Computed values

- Si0.5Ge0.5(100)-(2×1), with one F on each dimer atom, etch step (*Ge)(*Si)GeF2 + H(g) → (*Si)GeHF2 + *Ge• (H• breaking the Ge-Ge back bond; once the site has reacted with 1 F2), at a site with one Ge that starts bonded to F at 1.72, F at 1.78, Si at 2.40 and Ge at 2.43 Å, whose 2.43 Å bond breaks, 1.22 nm² cell: r2SCAN+rVV10 (remark: one random arrangement of the alloy) newly formed Ge–H bond distance in the product state 1.52 angstrom